Computed values

bare Mo(110) versus 4H-SiC(0001), with one OH on each top Si atom, initial uptake of Mo(CO)6 with no inhibitor, P_prec = 10 Pa | transition-state theory on optB88-vdW//r2SCAN+rVV10 (no better than guessing on published processes) (remark: r2SCAN+rVV10 missed its lab check on sticking probabilities; first steps on ideal surfaces, not a film's selectivity; this approach missed its lab check on selectivity; uptake on Mo(110) may be too high) | log10 of the uptake rate on Mo(110) over that on hydroxylated SiC (150 °C): 15.6 | log10 of the uptake rate on Mo(110) over that on hydroxylated SiC (250 °C): 13.3 | log10 of the uptake rate on Mo(110) over that on hydroxylated SiC (350 °C): 11.7